Q: What does rev-vdW-DF2 give for the band of the symmetric C-H stretch of CH3 bonded to C (mixed with the antisymmetric C-H stretch of CH2 bonded to C and N; the higher in wavenumber of 2 such; one mode per cell) at the reacting site before the step (O)2Hf(NEtMe)2* + H2O → (O)2Hf(NEtMe)(OH)* + HNEtMe (earlier: Hf(NEtMe)4 binds at O-H and loses NEtMe as HNEtMe, then the grafted group loses NEtMe as HNEtMe to another O-H) on amorphous SiO2 with 4.1 OH/nm² (simulation cell of 1.5 nm²) (remark: not checked against measurements; one small patch, and a learned potential made the glass)?
A: The infrared intensity I_⊥ (per cell, field perpendicular to the surface plane) is 0.1 km/mol.

Q: What does r2SCAN on PBEsol geometries give for Os on Ir's site at the 1/2⟨110⟩ 60° dislocation in Ir in Fm-3m (Burgers vector 1/2⟨110⟩, line along ⟨110⟩, glide plane (111), one defect per 8.1 Å of line) (remark: this method missed its lab check in other metals)?
A: The dislocation binding energy E_b (E_b > 0 means attraction) is 0.07 eV.

Task: estimate the GGA-PBEsol result for the band of the bend of OH bonded to two Hf and Mo (the higher in wavenumber of 2 such; one mode per cell) at the reacting site after the step N-H* + MoO2Cl2 → N-MoO2Cl* + HCl on aminated monoclinic HfO2(001), with 3.8 bridging NH2 and 3.8 bridging OH per nm² (1.1 nm² cell) (remark: not checked against measurements; the product may have lower forms).
Answer: infrared intensity I_⊥ (per cell, field perpendicular to the surface plane) 0.0 km/mol

Q: What does rev-vdW-DF2 give for the step in which adsorbed CCHCHCHO and adsorbed O react to give adsorbed CCHCHCO and adsorbed OH on Pt(111) (remark: this method missed its lab check)?
A: The E_a relative to separately adsorbed reactants is 1.12 eV.

Task: estimate the optB86b-vdW on r2SCAN geometries result for Ni on C's site in HfC in Fm-3m (remark: not checked against measurements).
Answer: heat of solution of nickel (references: bulk Ni, diamond-phase carbon) 3.31 eV

Q: What does GGA-PBEsol give for the band of the rock of CH3 bonded to N (mixed with the antisymmetric N-C stretch of CH3 bonded to N; the 3rd highest in wavenumber of 3 such; 4 modes per cell) at the reacting site after the step N-H* + HfCp(NMe2)3 → N-Hf(C5H5)(NMe2)2* + HNMe2 on β-Si3N4(0001) with 6.0 NH2/nm² and 6.0 NH/nm² (simulation cell of 1.5 nm²) (remark: not checked against measurements; the product may have lower forms)?
A: The infrared intensity I_⊥ (per cell, field perpendicular to the surface plane) is 0.5 km/mol.

Q: What does transition-state theory on HSE06-D3(BJ)//r2SCAN+rVV10 give for the reaction Si-H* + Al(iBu)3 → Si-Al(iBu)2* + isobutane (ligand exchange on a hydrogen-ended surface) on Si(100)-(2×1), with one H on each dimer atom (1.18 nm² cell) (remark: not checked against measurements; crowded by its periodic images)?
A: The log10 of the first-order rate constant in s⁻¹ for barrier crossing from the adsorbed state at 100 °C is 0.3, the log10 of the first-order rate constant in s⁻¹ for barrier crossing from the adsorbed state at 200 °C is 2.9, the log10 of the first-order rate constant in s⁻¹ for barrier crossing from the adsorbed state at 300 °C is 4.7 and the log10 of the first-order rate constant in s⁻¹ for barrier crossing from the adsorbed state at 400 °C is 5.9.

Task: estimate the HSE06 + transition-state theory with r2SCAN prefactors result for an O vacancy in amorphous In-Ga-Zn oxide (In:Ga:Zn = 10:1:1) (mean over samples) (remark: a learned potential made the glass; not checked against measurements).
Answer: log10 D (cm²/s) at 100 °C, q = +2 -19.8, log10 D (cm²/s) at 200 °C, q = +2 -15.9, log10 D (cm²/s) at 300 °C, q = +2 -13.5 and log10 D (cm²/s) at 400 °C, q = +2 -11.8

Task: estimate the optB88-vdW//rev-vdW-DF2 result for the reaction Ti(N(CH3)2)3Cp(g) + 2 SiH3N(CH3)2(g) → TiSi2(s) + CpH(g) + 3 HN(CH3)2(g) + 2 CH3NCH2(g) + 2 H2(g) (remark: this method missed its lab check, putting depositions too far uphill).
Answer: electronic contribution to the reaction energy 3.82 eV, Gibbs reaction energy at 200 °C, all gases at 1 bar each 0.35 eV, Gibbs reaction energy at 300 °C, all gases at 1 bar each -0.33 eV and Gibbs reaction energy at 400 °C, all gases at 1 bar each -1.01 eV

Q: What does r²SCAN give for an In atom (bonded to 6 O; 3.90 Å from the defect) at an O vacancy (charge +2; the missing O was bonded to 1 In and 2 Zn; nearest metals In at 2.2 Å, Zn at 2.7 Å, Zn at 2.8 Å, Zn at 2.8 Å and Zn at 3.0 Å) in a-In–Ga–Zn–O with cation ratio In:Ga:Zn = 5:1:6 (remark: such values missed their lab check, which had only other elements; a learned potential made the glass; includes a lasting rearrangement of the glass)?
A: The ¹¹⁵In NMR quadrupolar coupling parameter C_Q is 85 MHz and the quadrupolar asymmetry parameter η_Q is 0.54.

Task: estimate the HSE result for Nb on Zr's site next to a vacancy of O in monoclinic ZrO2 in P21/c (charge -2, spin 1/2, on the O site with 4 Zr at a mean 2.21 Å, about C1 symmetry, nucleus: O with 2 Zr at 2.02 to 2.04 Å and 1 Nb at 2.07 Å, 2.07 Å from the atom with the most spin).
Answer: smallest-magnitude principal value of the ¹⁷O hyperfine tensor 2.05 MHz, ¹⁷O principal hyperfine coupling constant (middle by magnitude) 4.61 MHz, largest-magnitude principal value of the ¹⁷O hyperfine tensor -12.0 MHz and core correction A_1c to the ¹⁷O Fermi-contact hyperfine coupling 2.31 MHz

Task: estimate the harmonic transition-state theory on rev-vdW-DF2 result for the reaction Ni(tmeda)Cl2* → Ni(CH3N(CH3)CH2CHN(CH3)CH3)Cl2* + H* on Al/Ni-terminated NiAl(110) precovered with 21.9 Ni per nm² (1.64 nm² cell, tmeda: tetramethylethylenediamine) (remark: this method missed its lab check on clean surfaces' barriers; the barrier may be too low, as DFT didn't follow the whole path; may be too fast, as any rise to the separated fragments isn't counted).
Answer: log10 of the reaction probability per gas-surface collision at 300 °C 0.0

Q: What does optB88-vdW//rev-vdW-DF2 give for the elementary step CH3CH2OH* → CH3CH2O* + H* on CH2CHCHCH2-covered Ru(0001) with 2.0 preadsorbed CH2CHCHCH2 per nm² (A = 1.02 nm²) (remark: the same calculation in rev-vdW-DF2 missed its lab check on clean surfaces' barriers; it binds differently on the clean surface)?
A: The ΔΔE_TS (covered − clean, each vs. gas phase) is -0.05 eV.

Task: estimate the G0W0@ωB97X-D3(BJ)//ωB97X-D3(BJ) result for gaseous Al(tBu) (name: (tert-butyl)aluminium) (remark: not checked against measurements).
Answer: BE of occupied level 2 (levels counted from the highest, degeneracies grouped) 10.8 eV, BE of occupied level 3 (levels counted from the highest, degeneracies grouped) 11.7 eV, BE of occupied level 4 (levels counted from the highest, degeneracies grouped) 13.1 eV, BE of occupied level 5 (levels counted from the highest, degeneracies grouped) 13.7 eV, BE of occupied level 6 (levels counted from the highest, degeneracies grouped) 15.0 eV and BE of occupied level 7 (levels counted from the highest, degeneracies grouped) 15.6 eV

Q: What does RPBE at r2SCAN's lattice give for the vacancy-H pair (V_{O}–H_{i}) in wurtzite BeO (charge -3, C1 symmetry, local vibrational mode: the 3rd highest of 3, a bend or wag of H across its bonds to Be and Be)?
A: The harmonic frequency calculated in the 104-atom host supercell with one k-point is 1174 cm⁻¹.

Task: estimate the LAK on r2SCAN geometries result for an O atom (bonded to 3 Ga; 3.72 Å from the defect) at an O vacancy (charge 0; the missing O was bonded to 3 Ga; nearest metals Ga at 1.4 Å, Ga at 1.5 Å, Ga at 2.3 Å, Ga at 3.3 Å and Ga at 3.3 Å) in Ga2O3 in the amorphous phase (remark: such values missed their lab check; a learned potential made the glass).
Answer: ¹⁷O quadrupole coupling constant (C_Q) 6.51 MHz

Task: estimate the r2SCAN-D4//ωB97X-D3(BJ) result for the Cr(C2H4)(CO)4⁻ + CO channel of dissociative attachment to Cr(C2H4)(CO)5 in the gas phase (remark: not checked against measurements).
Answer: E_th (thermochemical, 0 K) -0.24 eV

Task: estimate the r2SCAN ΔSCF result for the Ga-vacancy pair (Ga_{As}–V_{As}) in GaAs (gallium arsenide) (charge -1, atom: Ga with 3 As at 2.39 to 2.40 Å, 2.9 Å from the defect) (remark: such values missed their lab check, which had only other elements; one k-point can split like atoms by about 0.3 eV; less sure, as charge may have moved towards the hole).
Answer: change in gallium 2p binding energy from its perfect-crystal value 0.32 eV and core-hole screening component of the gallium 2p XPS chemical shift vs. the defect-free crystal -0.10 eV

Task: estimate the optB88-vdW//rev-vdW-DF2 result for the reaction Al(CH3CH(CH2)CH3)3I* → Al(CH3CH(CH2)CH3)3* + I* on Al/Cu-terminated θ-CuAl2(101) (remark: the same calculation in rev-vdW-DF2 missed its lab check; no saddle was found on the path).
Answer: top of the proposed energy profile, referenced to the adsorbed reactant 0.12 eV

Task: estimate the harmonic transition-state theory on r2SCAN+rVV10//rev-vdW-DF2 result for *CH3OH → *CH2OH + *H on Mo(321) predosed with bromine to 6.3 atoms nm⁻² (A = 1.11 nm²) (remark: the same calculation in rev-vdW-DF2 missed its lab check on clean surfaces' barriers; the layer rearranges into a higher form than its reference, and a lower one may exist; any barrier to entering the layer is left out).
Answer: log10 of the unblocked reaction probability per gas-surface encounter at 300 °C (no blocking by the layer) -5.3

Q: What does DFT-LDA give for layered hexagonal (held flat) AlN with Zr on 6.25% of the cation sites and compensating vacancies on 2.08% of the cation sites (clamped to the wurtzite phase's (0001) plane at +2% biaxial strain, one quasi-random Al44Zr3N48 cell) (remark: not checked against measurements)?
A: The lattice constant a is 3.196 Å and the c is 4.290 Å.

Task: estimate the rev-vdW-DF2//r2SCAN+rVV10 result for the reaction Sn* + 4 F* + 2 pyridine(g) → Sn vacancy + SnF4(py)2(g) (py = pyridine) at a top Sn atom (originally bonded to 5 O and 1 F) on fluorinated rutile SnO2(110) (9.3 F/nm²) (cell area 1.29 nm²) (remark: not checked against measurements; sensitive to the slab's thickness).
Answer: ΔE_rxn per atom removed (overall reaction) 2.26 eV

Q: What does r2SCAN+rVV10 give for Hf0.5Zr0.5O2 in the antipolar orthorhombic Pbca structure with a non-compensated O vacancy content of 3.12% (per O site) (epitaxially strained to the (111) plane of the polar phase at 0% biaxial strain, in its own lowest-energy orientation, single Hf16Zr16O62 SQS) (remark: not checked against measurements)?
A: The min(a_pc, b_pc, c_pc) is 5.027 Å, the second-longest pseudocubic lattice parameter is 5.045 Å and the longest pseudocubic lattice constant is 5.241 Å.

Q: What does r2SCAN+rVV10 give for wurtzite GaN with Mg on 8.33% of the cation sites and Zr on 8.33% of the cation sites ((0001) film at +2% biaxial strain, one quasi-random Ga40Mg4Zr4N48 cell, lowest unconstrained path found for polarization reversal in 48 formula units) (remark: not checked against measurements)?
A: The ferroelectric switching barrier is 93.7 meV per formula unit.